{"compound": "gaseous Mo(NMe2)3⁺", "system": "triplet, cation of: tris(dimethylamido)molybdenum", "method": "ωB97X-D3(BJ)", "remark": "a ground state's spin is unsure", "Hirshfeld partial charge on molybdenum [e]": 0.77, "lowest net charge (Hirshfeld) on an individual dimethylamide ligand [e]": 0.06, "max q_Hirshfeld(NMe2 ligand) [e]": 0.11, "Hirshfeld spin population on the Mo atom": 1.85, "lowest Hirshfeld spin population of any NMe2 ligand": 0.03, "maximum Hirshfeld spin population on a single dimethylamido ligand": 0.06}
{"compound": "gaseous MoI2⁺", "system": "quartet, cation of: molybdenum diiodide", "method": "ωB97X-D3(BJ)", "Hirshfeld partial charge on molybdenum [e]": 0.68, "partial charge per I atom (Hirshfeld) [e]": 0.16, "Hirshfeld spin population on the Mo atom": 2.96, "Hirshfeld ρs per I atom": 0.02}
{"compound": "gaseous MoMeCl3", "system": "name: trichloro(methyl)molybdenum", "method": "ωB97X-D3(BJ)", "Hirshfeld partial charge on molybdenum [e]": 0.62, "Hirshfeld (stockholder) charge of the coordinated methyl group [e]": -0.09, "partial charge per Cl atom (Hirshfeld) [e]": -0.18, "Hirshfeld spin population on the Mo atom": 1.62, "methyl Hirshfeld spin population": 0.05, "Hirshfeld ρs per Cl atom": 0.11}
{"compound": "gaseous Mo(C4H6)⁻", "system": "sextet, anion of: (butadiene)molybdenum", "method": "ωB97X-D3(BJ)", "remark": "a ground state's spin is unsure", "Hirshfeld partial charge on molybdenum [e]": -0.28, "Hirshfeld charge on the butadiene ligand [e]": -0.72, "Hirshfeld spin population on the Mo atom": 4.69, "Hirshfeld spin population on the butadiene ligand": 0.31}
{"compound": "gaseous MoCl(PMe3)", "system": "name: chloro(trimethylphosphine)molybdenum", "method": "ωB97X-D3(BJ)", "Hirshfeld partial charge on molybdenum [e]": 0.17, "Hirshfeld partial charge on chlorine [e]": -0.39, "Hirshfeld charge on the trimethylphosphine ligand [e]": 0.22, "Hirshfeld spin population on the Mo atom": 4.55, "Hirshfeld spin population on the Cl atom": 0.14, "spin population on PMe₃ (Hirshfeld)": 0.31}
{"compound": "gaseous MoO(NMe2)2", "system": "name: bis(dimethylamido)oxomolybdenum", "method": "ωB97X-D3(BJ)", "Hirshfeld partial charge on molybdenum [e]": 0.50, "Hirshfeld partial charge on oxygen [e]": -0.38, "Hirshfeld group charge per coordinated dimethylamide [e]": -0.06}
{"compound": "gaseous Mo(PMe3)⁺", "system": "sextet, cation of: (trimethylphosphine)molybdenum", "method": "ωB97X-D3(BJ)", "Hirshfeld partial charge on molybdenum [e]": 0.52, "Hirshfeld charge on the trimethylphosphine ligand [e]": 0.48, "Hirshfeld spin population on the Mo atom": 4.82, "spin population on PMe₃ (Hirshfeld)": 0.18}
{"compound": "gaseous Mo(CO)3(PF3)", "system": "name: tricarbonyl(trifluorophosphine)molybdenum", "method": "ωB97X-D3(BJ)", "Hirshfeld partial charge on molybdenum [e]": 0.34, "Hirshfeld q_min(CO ligand) [e]": -0.15, "most positive Hirshfeld fragment charge of any coordinated CO [e]": -0.04, "Hirshfeld (stockholder) charge on the trifluorophosphane ligand [e]": 0.00}